crystal, space group, functional, remark, theoretical bandgap energy [eV]
AcAlSi, P-6m2, PBE, -, 0.00
orthorhombic LiBa2GaO4 (lithium barium gallium oxide), No. 36, r2SCAN, -, 3.82
orthorhombic GaSeCl, No. 58, r2SCAN+D4, -, 3.16
tetragonal TmPt2Si2 (thulium platinum silicide), No. 139, r2SCAN, 4f levels left out, 0.00
monoclinic Cs2PbSe2 (cesium lead selenide), No. 15, PBE, -, 1.59
monoclinic K2SeS4, No. 12, HSE06 with spin-orbit coupling, -, 2.25
tetragonal VGaAl2 intermetallic, No. 131, r2SCAN, -, 0.00
tetragonal CsCuF4 (cesium copper fluoride), No. 140, HSE06, -, 4.11